{"compound": "NbCoRu", "space_group": "P63/mmc", "method": "r2SCAN + SOC", "Co orbital moment for magnetization along the c axis [μB]": 0.010}
{"compound": "monoclinic Th(AsO₄)F", "space_group": "C2/m", "system": "for T = 300 K", "method": "r²SCAN", "frequency at which the normalised accumulated lattice thermal conductivity for 100 nm crystallites reaches 90% [1/cm]": 241}